Compound & Space group & Case & Method & Remark & Result \\
\hline
TeP2O6F2 & P-3 & 2D sheet, 2 layers & HSE06+D3 & - & calculated Eg 5.3 eV \\
Y3Zn9Al2 intermetallic & C2/m & - & DFT-PBEsol & - & N(E) within ~0.4 eV of EF 0.455 states/eV per atom \\
LaAg3Zn2 intermetallic & P6/mmm & neutral vacancy on the La sublattice (VLa), 36-atom cell & DFT-PBEsol & - & N(E) within ~0.4 eV of EF 0.541 states/eV per atom \\
PdCu5 intermetallic & Cmmm & (100) surface plane, 3.7 Å film & DFT (r2SCAN) & - & electron work function 4.8 eV \\
MgAgCl3 & R-3 & neutral Ag vacancy, 40-atom cell & DFT (r2SCAN) & - & cell spin magnetic moment 1 μB; maximum site-projected spin moment 0.203 μB \\
Ag12GaSn3 intermetallic & P4/mmm & neutral Ag on the Sn site (AgSn) (site 1 of 2), 32-atom cell & DFT-PBEsol & - & N(E) within ~0.4 eV of EF 0.304 states/eV per atom \\
YAu2Ga2 intermetallic & P4/nmm & (100) surface plane, 6.4 Å film & hybrid DFT (HSE06) & doubtful: it includes the strain energy of another functional's geometry & surface energy 1.1 J/m2 \\
IrAu2Zn5 & I4/mmm & - & DFT (LDA) & doubtful: it includes the strain energy of another functional's geometry & ΔEf -0.2 eV/atom \\
HfPtS4 & C2/m & - & rev-vdW-DF2 & - & me* 0.60 m0 \\
Ti2V3C4 (titanium vanadium carbide) & C2/m & W replacing vanadium (W_V) (5-fold site), 1 in 9 & vdW-DF3-opt2 & doubtful: it includes the strain energy of another functional's geometry & ΔE_sub 0.9 eV \\
In3Ga3As2Sb4 & P3m1 & neutral vacancy on the In sublattice (VIn) (site 1 of 3), 36-atom cell, from the pure elements & DFT (r2SCAN) & - & E_f 2.0 eV \\
BaAgZn2 intermetallic & R3m & - & DFT-PBEsol & - & average volume per atom 25 Å³/atom \\
ordered Ba0.5Sr0.5AgSn6 & I4/mmm & - & TM & doubtful: it includes the strain energy of another functional's geometry & ΔEf -0.2 eV/atom \\
AgInSe2 (silver indium selenide) & - & film, in (11-20) orientation,, about 9 Å thick (on the ordered crystal's own axes) & DFT (LDA) & - & valence band maximum below the vacuum level 5.5 eV \\
LiAuH2 & R-3m & (11-20) surface, 11.0 Å film & hybrid DFT (HSE06) & - & valence band maximum below the vacuum level 5.2 eV \\
Pd5Al3 intermetallic & Pbam & Cd replacing Pd (CdPd) (next to 6 Al and 7 Pd), 1 in 20 & hybrid DFT (HSE06) & - & N(E) within ~0.4 eV of EF 0.280 states/eV per atom \\
CaSc2In3 intermetallic & P4/mmm & Ba replacing Ca (BaCa), 1 in 4 & DFT (r2SCAN) & - & lattice parameter a 3.655 Å; unit cell dimension c 11.20 Å; average bond length at the dopant site (14 nearest neighbors) 3.589 Å; volume change per atom 3.171 % \\
BaInCrF6 & P3m1 & - & PBEsol+DMFT & - & largest persistent d-electron local moment in the paramagnet 2.933 μB; maximum equal-time d-shell moment 3.017 μB \\
Ca3Zn2Ge4 & C2/m & (010) surface, 4.2 Å film & hybrid DFT (HSE06) & - & calculated Eg 0.0 eV \\
RhNbSe2Te2 & Pm & Cl replacing Se (ClSe) (next to 2 Nb and 1 Rh), 1 in 8 & rev-vdW-DF2 & - & ΔE_sub -0.1 eV \\
VMo11 & Immm & (001) surface, 19.8 Å film & DFT-PBEsol & - & electron work function 4.6 eV \\
SrAl2TiO6 & C2/c & (001) surface, 8.3 Å film & DFT-PBEsol & - & E_vac − E_CBM 3.4 eV \\
CaZrO3 (calcium zirconium oxide) & R-3 & (0001) surface plane, 10.1 Å film & HSE12s & - & valence band maximum below the vacuum level 5.3 eV \\
PtCu3 intermetallic & I4/mmm & (100) surface plane, 5.6 Å film & DFT (LDA) & doubtful: it includes the strain energy of another functional's geometry & surface energy 2.1 J/m2 \\
MgSc4PtCu2 intermetallic & R-3m & (10-10) surface plane, 6.7 Å film & r2SCAN+D3(BJ)-ATM & - & electron work function 3.4 eV \\
SrMg4Ge3 (strontium magnesium germanide) & P4/mmm & - & PET-OMAD-S (machine-learned potential) & - & average volume per atom 22 Å³/atom \\
Ca2AlSi (calcium aluminum silicide) & - & film, in (010) orientation,, about 11 Å thick (on the ordered crystal's own axes), with Li for the outermost Ca & DFT-PBEsol & - & N(E) within ~0.2 eV of EF 0.535 states/eV per atom \\
Sn4Bi2P (tin bismuth phosphide) & R-3m & - & MACE-MPA-0 (machine-learned potential) & - & average volume per atom 29 Å³/atom \\
Mg3Y3PtPd2 intermetallic & P-62m & (10-10) surface plane, 12.6 Å film & hybrid DFT (HSE06) & - & N(E) within ~0.2 eV of EF 0.673 states/eV per atom \\
NaLi2MoF6 & R-3 & Cl substituting for F, 1 in 24 & DFT (r2SCAN) & - & cell spin magnetic moment 12 μB; maximum site-projected spin moment 1.982 μB \\
Co2NiCuAl4 intermetallic & Amm2 & In replacing Al (InAl) (site 1 of 2), 1 in 16 & hybrid DFT (HSE06) & - & N(E) within ~0.4 eV of EF 0.261 states/eV per atom \\
MgAl2O4 (magnesium aluminum oxide) & I41/amd & Se replacing Mg (SeMg), 1 in 4 & PBE0-1/3 & - & calculated largest energy gap near the Fermi level 4.967 eV; calculated E_LUMO − E_HOMO 4.967 eV \\